## amorphous In-Ga oxide (In:Ga = 1:2), O atom (bonded to 1 In and 2 Ga; 3.52 Å from the defect) at an O vacancy holding one H (charge +1; as H on metal; the missing O was bonded to 4 In; nearest metals In at 2.1 Å, In at 2.2 Å, In at 2.3 Å, Ga at 3.3 Å and In at 3.6 Å)
LAK on r2SCAN geometries results
remark: such values missed their lab check; a learned potential made the glass
¹⁷O quadrupolar coupling constant C_Q: 5.89 MHz

## adsorbate-free Cu(111), band of the N-C stretch of C bonded to two C and N (mixed with the skeletal bend at C bonded to two C and N; C-C stretch of CH bonded to two C; one mode per cell) at the reacting site after the step aniline → NHPh* + H* (aniline dissociates at a bond to H), 0.9 nm² surface cell
PBEsol results
remark: the product may have lower forms
average bond length for the stretching mode: 1.404 Å

## single Co adatom on the Mo(110) surface alloy with 25 at.% In in the outermost layer
PBEsol results
remark: the same calculation in r2SCAN+rVV10 missed its lab check on metal adatoms; the added element's arrangement is assumed
energy change on adsorbing an isolated atom on the surface (negative if bound): -4.959 eV

## the first transition state in the aqueous cleavage of the Si-N bond of Si(OH)3-NH2 (a cluster model of silicon nitride) by water (helped by H2SO4), 3 further explicit waters, etchant at 1 mol/L, its parts already together, associative path; at this point: Si-O forms
ωB97M-V/SMD//B3LYP-D4 results
WBI(Si–N_leaving): 0.52
intrinsic atomic orbital partial charge on the central silicon atom: 1.90 e
partial charge on the leaving nitrogen from intrinsic atomic orbital analysis: -0.78 e
Wiberg bond index (WBI) for the incipient Si–O bond: 0.22

## non-crystalline Si<sub>2</sub>N<sub>2</sub>O, reaction Si-O + HCl → Si-Cl + H-O of one molecule with one Si-O bond, site selected as typical, Si–O distance 1.6 Å, first shell of 3 O and 1 N for the attacked Si and 2 Si for the leaving O, Si–O–Si = 145°
PBE0-D3(BJ) on r2SCAN+rVV10 geometries results
remark: the same calculation in r2SCAN+rVV10 missed its lab check on reaction energies; a learned potential made the glass; other bonds change too; the attacked bond doesn't fully break
reaction energy ΔE referenced to the isolated molecule and the bare glass, negative if favorable: 1.41 eV

## an interstitial O2 molecule in amorphous In-Ga-Zn oxide (In:Ga:Zn = 3:2:1), at a site beside a void where it rests at charge 0 as a triplet O2 molecule, with O bonded to no metal, and O bonded to no metal
r2SCAN results
remark: a learned potential made the glass; not checked against measurements, and a related check on crystals missed; one site in one model
E<sub>c</sub> − ε(0/-1): -0.30 eV

## amorphous Al2O3 on amorphous InGaZnO4, O atom (bonded to 3 Al at 1.81 to 1.88 Å; 4.8 Å into the amorphous Al2O3 from the interface) in a stack
HSE06 results
remark: one small model of the interface
ground-state IAO charge of O: -0.88 e

## the aqueous cleavage of the Si-O bond of Si(OH)F2-OSiH3 (a cluster model of SiO2) by NH3, 3 further explicit waters, etchant at 1 mol/L, associative path
LC-ωPBE-D3(BJ)/SMD//B3LYP-D4 results
remark: this method missed its lab check
Gibbs energy change ΔG for forming the prereaction complex from the separated reactants at 25 °C: -6.6 kJ/mol
ΔG of TS1 for Si-N bond formation at 25 °C with respect to the separate reactants: 36.4 kJ/mol
ΔG(INT1, adduct) at 25 °C relative to separated reactants: 5.1 kJ/mol
relative free energy of TS2 at 25 °C (Si-O bond formation, separated reactants taken as zero): 39.8 kJ/mol
G<sub>rel</sub> of intermediate 2 (adduct, 25 °C, reference: reactants at infinite separation): 21.0 kJ/mol
TS3 Gibbs energy vs. free reactants (3 H transfers, 25 °C): 50.7 kJ/mol

## one O<sub>2</sub> molecule on a freestanding h-BN monolayer with one hydrogen-passivated nanopore (a six-atom hexagon removed, 6 rim atoms, one H per rim atom)
transition-state theory on HSE06-D3(BJ) on r2SCAN+rVV10 geometries results
remark: not checked against measurements; the molecule can also react with the sheet; rough, by a factor of ten or more; no tunnelling
log₁₀ of the per-pore translocation rate in s⁻¹ from gas at 25 °C and 1 bar: -17.0
log₁₀ of the per-pore translocation rate in s⁻¹ from gas at 400 °C and 1 bar: -4.5

## a free-standing (001) film of 6 cation layers cut from monoclinic (P21/c) ZrO2, with 1 HF taken up on each face per 27 Å² cell
HSE06 on r2SCAN+rVV10 geometries results
remark: not checked against measurements; sensitive to the arrangement of H
absolute vacuum-level difference between the two surfaces: 0.00 eV
ionization potential change ΔI compared with the bare slab (bulk valence band top to vacuum level, both faces averaged): 0.22 eV

## one V atom on a free-standing pristine ZrS<sub>2</sub> monolayer with the octahedral 1T structure
RPBE on r2SCAN+rVV10 geometries results
remark: not checked against measurements; assumes that the spin changes freely
energy barrier for passing through the monolayer from the landing site: 2.16 eV

## amorphous Al<sub>2</sub>O<sub>3</sub> with 7.2×10¹⁴ OH/cm², reaction [C6H6N]* + Mo(CO)6 → [C6H6N]Mo(CO)5* + CO at a full inhibitor layer of aniline (bound by aniline + OH* → C6H6N* + H2O; 4.5 per nm²), surface cell area 1.11 nm²
optB88-vdW//r2SCAN+rVV10 results
remark: not checked against measurements; from a constrained structure, not a true saddle; one patch of a glass that a learned potential made; the slab has a lower form
apparent activation energy relative to the separated reactants: 5.56 eV
activation barrier relative to the adsorbed state: 6.02 eV